Computed values

With PET-OMAD-S (machine-learned potential), we obtain for Cd substituting for Mg in Mg2LaPd (Cmcm) (1 in 12) a substitution energy of -0.42 eV.
Calculations on Hf4Ir3Cu (Pmm2) with TASK yield a DOS near EF (about ±0.4 eV) of 0.529 states/eV per atom.
Calculations on Na substituting for Zr in Zr2Cu2GeSiP2 (P-4m2) (1 in 8) with r2SCAN yield a DOS near EF (about ±0.4 eV) of 0.224 states/eV per atom.
With r2SCAN, we obtain for the (010) surface plane of ordered Ba0.5Sr0.5Ge (Pmc21) (slab thickness = 6.3 Å) an E_surf of 0.61 J/m2.
Calculations on an antimony-for-copper substitution in NiAs-type CuSn (substitution level 1/16) with PBEsol yield a substitution energy of 1.26 eV.
With r2SCAN+D4, we obtain for Ba2AuN (R3m) a calculated electronic band gap of 1.03 eV.
With HSE06, we obtain for the (10-10) surface plane of In3PdRu2Sc3 (P-62m) (slab thickness = 6.6 Å) a calculated electronic band gap of 0.00 eV.
Calculations on a neutral Au vacancy in Ni7Au2 (P-31m) (27-atom cell) with PBEsol yield a DOS near EF (about ±0.4 eV) of 1.532 states/eV per atom, a spin polarization P close to the Fermi level of -64.92 %, a total spin magnetic moment of the cell of 12.74 μ_B and a largest single-site spin moment (m_max) of 0.716 μ_B.
With PBEsol, we obtain for the (100) surface plane of Zn8Ta (I4/mmm) (slab thickness = 16.3 Å) a work function φ of 4.30 eV.
Calculations on beta-selenious anhydride with B3PW91 yield a calculated largest Eg near the Fermi energy of 5.483 eV and a calculated energy of the lowest unoccupied state relative to the highest occupied state of 5.483 eV.
Calculations on neutral bismuth on the strontium site in BiLuSr2O6 (C2/m) (30-atom supercell) with r2SCAN yield a mean radial displacement of the defect's first coordination shell (positive outward) of -0.218 Å and a displacement d_max of the most displaced host atom of 0.347 Å.
Calculations on an aluminum-for-tin substitution in BiSnRb (P63mc) (substitution level 1/8) with r2SCAN+rVV10 yield a substitution energy of 0.80 eV.
With r2SCAN+D4, we obtain for the (010) surface of Ba2AuN2 (C2/c) (6.4 Å film) a work function φ of 1.88 eV.
With OFR2, we obtain for Ni3Pd2Co3 (R3m) (remark: doubtful: it includes the strain energy of another functional's geometry) a ΔHf of 0.09 eV per atom.
Calculations on the (100) surface plane of Tl2MgSiTe4 (I-42m) (slab thickness = 16.7 Å) with HISS yield an ionization potential (IP) of 6.12 eV.
With PET-OMat-S (machine-learned potential), we obtain for the (110) surface plane of rock-salt cerium(III) nitride (slab thickness = 5.3 Å) an E_surf of 1.51 J/m2.